{"formula": "KUO(PO4)", "sg": "C2/c", "xc": "r²SCAN+U shifted to the HSE06 gap", "n(0)": 1.72, "ion-clamped dielectric constant": 2.95, "n(589 nm)": 1.74, "birefringence Δn at long wavelengths": 0.120, "double refraction for 589 nm light": 0.129, "Abbe's number": 45}
{"formula": "C6H4Br2O", "sg": "P2_1/c, No. 14", "xc": "r²SCAN+rVV10 shifted to the HSE06 gap", "n(0)": 1.85, "ion-clamped dielectric constant": 3.41, "n(589 nm)": 1.90, "birefringence Δn at long wavelengths": 0.225, "double refraction for 589 nm light": 0.250, "Abbe's number": 24}
{"formula": "As1 In1 S3", "sg": "Pnma, No. 62", "xc": "r²SCAN+rVV10 shifted to the HSE06 gap", "n(0)": 2.85, "ion-clamped dielectric constant": 8.10, "n(589 nm)": 3.37, "birefringence Δn at long wavelengths": 0.226, "double refraction for 589 nm light": 0.315, "photon energy at which the direct absorption coefficient reaches 1 μm⁻¹ [eV]": 1.89}
{"formula": "Cl6 Pu1 Sb1", "sg": "R-3, No. 148", "xc": "r²SCAN+rVV10 shifted to the HSE06 gap", "n(0)": 1.95, "ion-clamped dielectric constant": 3.82, "n(589 nm)": 2.01, "birefringence Δn at long wavelengths": 0.017, "double refraction for 589 nm light": 0.022, "Abbe's number": 25}
{"formula": "AuScO3", "sg": "Cmmm", "xc": "r²SCAN shifted to the HSE06 gap", "n(0)": 2.35, "ion-clamped dielectric constant": 5.50, "n(589 nm)": 2.55, "birefringence Δn at long wavelengths": 0.360, "double refraction for 589 nm light": 0.570, "photon energy at which the direct absorption coefficient reaches 1 μm⁻¹ [eV]": 2.44}
{"formula": "K3 Pa1 S6 Sn2", "sg": "C2/m, No. 12", "xc": "r²SCAN+rVV10 shifted to the HSE06 gap", "n(0)": 2.48, "ion-clamped dielectric constant": 6.13, "n(589 nm)": 2.69, "birefringence Δn at long wavelengths": 0.328, "double refraction for 589 nm light": 0.460, "photon energy at which the direct absorption coefficient reaches 1 μm⁻¹ [eV]": 2.60}
{"formula": "Tl3MnV2F9", "sg": "P-3m1", "xc": "r²SCAN+U shifted to the HSE06 gap", "n(0)": 1.80, "ion-clamped dielectric constant": 3.26, "n(589 nm)": 1.84, "birefringence Δn at long wavelengths": 0.001, "double refraction for 589 nm light": 0.001, "photon energy at which the direct absorption coefficient reaches 1 μm⁻¹ [eV]": 3.46}
{"formula": "Rb2InGaBr6", "sg": "Fm-3m", "xc": "r²SCAN+rVV10 shifted to the HSE06 gap", "n(0)": 2.23, "ion-clamped dielectric constant": 4.95, "n(589 nm)": 3.06, "photon energy at which the direct absorption coefficient reaches 1 μm⁻¹ [eV]": 2.03, "theoretical absorption onset relative to the band gap [eV]": 0.82, "photon energy at which the direct absorption coefficient reaches 10 μm⁻¹ [eV]": 2.03}
{"formula": "LiTlO", "sg": "R-3m", "xc": "r²SCAN+rVV10 shifted to the HSE06 gap", "n(0)": 2.72, "ion-clamped dielectric constant": 7.39, "n(589 nm)": 3.24, "birefringence Δn at long wavelengths": 0.214, "double refraction for 589 nm light": 0.475, "photon energy at which the direct absorption coefficient reaches 1 μm⁻¹ [eV]": 2.43}
{"formula": "Au1 Br8 Fe2 Rb1", "sg": "P-1, No. 2", "xc": "r²SCAN+U+rVV10 shifted to the HSE06 gap", "n(0)": 2.02, "ion-clamped dielectric constant": 4.08, "n(589 nm)": 2.23, "birefringence Δn at long wavelengths": 0.105, "double refraction for 589 nm light": 0.179, "photon energy at which the direct absorption coefficient reaches 1 μm⁻¹ [eV]": 2.35}
{"formula": "Hg2 Mn1 Te3", "sg": "P3m1, No. 156", "xc": "r²SCAN+rVV10 shifted to the HSE06 gap", "n(0)": 3.19, "ion-clamped dielectric constant": 10.2, "n(589 nm)": 3.58, "birefringence Δn at long wavelengths": 0.103, "double refraction for 589 nm light": 0.406, "photon energy at which the direct absorption coefficient reaches 1 μm⁻¹ [eV]": 0.77}
{"formula": "RbNa2CuS2", "sg": "I4/mmm", "xc": "r²SCAN+rVV10 shifted to the HSE06 gap", "n(0)": 1.86, "ion-clamped dielectric constant": 3.46, "n(589 nm)": 1.93, "birefringence Δn at long wavelengths": 0.156, "double refraction for 589 nm light": 0.178, "Abbe's number": 18}